Computed values

Crystal	Symmetry	Case	Method	Remark	Result	expt.
In1 N6 Sc2 Y3	Cm	under biaxial strain of -1.5% in the (010) plane	DFT-PBEsol	-	unit-cell parameter a 16.88 Å; b-axis length 3.361 Å; lattice parameter c 5.702 Å; ρ 6.049 g/cc; average nearest-neighbor distance ⟨d_NN⟩ 2.283 Å; minimum first-shell coordination distance d_min of In 2.314 Å	-
ScTi6Nb	P-6m2	-	MACE-MPA-0 (machine-learned potential)	-	softest optical mode frequency at q = 0 (negative if unstable) 81.29 cm-1	-
Al1 B3 N4	Pm	+2% axial strain along [100] at fixed cross-section	GFN1-xTB (tight binding)	-	average electron effective mass 0.58 m₀	-
Al3 In1 O6	Cm	+1.6% biaxial (001) strain at constant perpendicular cell length	DFT-PBEsol	-	average electron effective mass 0.31 m₀	-
Cd1 Hg3 S3 Te1	Pmm2	-	rev-vdW-DF2	-	formation energy -0.2 eV atom⁻¹	-
BiCoO3 (bismuth cobaltate)	R3c	under biaxial strain of +1% in the (0001) plane	MACE-MPA-0 (machine-learned potential)	-	mean atomic volume 13 Å^3/atom	-
V2C (vanadium hemicarbide)	P-3m1	-	DFT-PBE	-	density of states within about 0.2 eV of the Fermi energy 0.533 states/eV per atom; mean Fermi velocity ⟨v_F⟩ 2.109 10⁵ m/s	-
wurtzite cadmium(II) telluride	-	-	DFT-r2SCAN	-	second-order elastic constant C33 69.76 GPa; second-order elastic constant C44 11.38 GPa; isotropic Poisson ratio (VRH) 0.347; polycrystalline longitudinal elastic wave velocity v_l 3.218 km/s; polycrystalline transverse sound velocity 1.559 km/s; elastic-constant Debye temperature T_D 158.9 K	CdTe (F-43m): Poisson's ratio 0.4; CdTe (cubic, F-43m): Debye temperature 160 K; CdTe (zincblende, F-43m): longitudinal speed of sound 3.4 km/s (300 K), transverse speed of sound 1.7 km/s (300 K)
Fe3C (triiron carbide)	Pnma	under biaxial strain of -2.4% in the (001) plane	DFT-r2SCAN	-	density of states within about 0.4 eV of the Fermi energy 0.583 states/eV per atom; spin polarization ratio near the Fermi energy -39.56 %; largest atomic spin magnetic moment 2.231 μB	-
Al1 In1 N10 Sc8	P-1	-	MACE-MPA-0 (machine-learned potential)	-	formation energy -1.6 eV atom⁻¹	-
Be1 P1 S3	-	free-standing 2D crystal	DFT-HSE06	-	E_vac − E_CBM 3.6 eV	-
Ga2 H2 Pb1	P-3m1	-	LAK	-	density of states within about 0.2 eV of the Fermi energy 0.140 states/eV per atom	-
Bi1 O6 Sb1 Sr1	P312	under an applied pressure of 5 GPa	DFT-PBEsol	-	unit-cell parameter a 5.404 Å; lattice parameter c 5.143 Å; ρ 6.568 g/cc; average nearest-neighbor distance ⟨d_NN⟩ 2.063 Å; minimum first-shell coordination distance d_min of Bi 2.101 Å; longest Bi–X distance (X = first-shell neighbor) 2.101 Å	-
Al1 Ni2 Si1	P4/mmm	-	MACE-MPA-0 (machine-learned potential)	without LO-TO splitting	ω_max(Γ) 339 cm-1	-
Al2 Cd1 Se2 Te2	C2	under biaxial strain of +1.5% in the (001) plane	LAK	-	calculated lowest direct bandgap 2.296 eV	-
Cu1 Sn3	C2/m	under an applied pressure of 4 GPa	DFT-PBEsol	-	unit-cell parameter a 6.704 Å; b-axis length 3.181 Å; lattice parameter c 8.140 Å; ρ 8.112 g/cc; average nearest-neighbor distance ⟨d_NN⟩ 2.739 Å; minimum first-shell coordination distance d_min of Cu 2.646 Å	-
Cu2 Li1 O3 V1	Pnnm	-	PBE+U	-	largest atomic spin magnetic moment 1.760 μB	-
Ge1 O6 Si2	C222	ε_[001] = +1%, uniaxial	DFT-PBEsol	-	unit-cell parameter a 5.124 Å; b-axis length 9.000 Å; lattice parameter c 5.723 Å; ρ 2.828 g/cc; average nearest-neighbor distance ⟨d_NN⟩ 1.631 Å; minimum first-shell coordination distance d_min of O 1.615 Å	-
Bi2 Pb1 Se4	-	free-standing 2D crystal, uniaxial strain ε_yy = +1%, y in-plane and ⊥ shortest lattice vector	PW91	-	average electron effective mass 0.11 m₀	-
Ga4As3	R-3m	-	DFT-PBEsol	-	mean atomic volume 19 Å^3/atom	-
Fe2CoPd	P4/mmm	-	DFT-PBEsol	-	softest optical mode frequency at q = 0 (negative if unstable) 121.5 cm-1	-
BaCaF4	R-3m	-	DFT-PBEsol	-	formation energy -3.9 eV atom⁻¹	-
B2 Fe1 Ni1	I-4m2	-	DFT-PBE	-	magnetic moment per atom 0.3 μ_B/atom	-
Sn3SiGe4	P3m1	+3% uniaxial strain along [0001], other dimensions held	r2SCAN+rVV10	-	density of states within about 0.2 eV of the Fermi energy 0.177 states/eV per atom	-
K2SiF6	Fm-3m	+0.5% biaxial strain in the (111) plane	PET-MAD-S 1.6+D3(BJ) (machine-learned potential)	-	E_strain 0.079 meV atom⁻¹; average in-plane stress (tensile positive) 0.220 GPa	-
C6 Si5 Sn1	P3m1	-	DFT-r2SCAN	-	average electron effective mass 0.42 m₀	-
BiNiO3 (bismuth nickel oxide)	P4mm	-	DFT-PBE	-	mean atomic volume 12 Å^3/atom	-
In2 N4 Sc1 Y1	Pm	under biaxial strain of +3% in the (001) plane	DFT-PBEsol	-	average electron effective mass 0.18 m₀	-
CoPtNi2	Pmmm	-	DFT-PBEsol	-	formation energy 0.0 eV atom⁻¹	-
breithauptite (NiSb)	P63/mmc	+2% biaxial strain in the (0001) plane, other dimensions held	PBEsol+SOC	-	density of states within about 0.2 eV of the Fermi energy 0.574 states/eV per atom; mean Fermi velocity ⟨v_F⟩ 5.507 10⁵ m/s	-
Si4 Ta1 Ti2 V1	Pmmm	+1.5% axial strain along [010] at fixed cross-section	DFT-r2SCAN	-	density of states within about 0.2 eV of the Fermi energy 0.480 states/eV per atom; E_strain 1.649 meV atom⁻¹; axial stress under uniaxial loading (tensile positive) 2.665 GPa	-
α-cristobalite-like carbon dioxide	P4_12_12	-	PET-MAD-S 1.6 (machine-learned potential)	-	Hill-averaged shear modulus G_H 146.2 GPa; Hill-averaged Young's modulus 326.3 GPa; second-order elastic constant C11 373.2 GPa; second-order elastic constant C12 27.91 GPa; second-order elastic constant C13 66.13 GPa; second-order elastic constant C33 227.5 GPa	CO2 (solid, Pa-3): Young's modulus 13.12 GPa (80 K)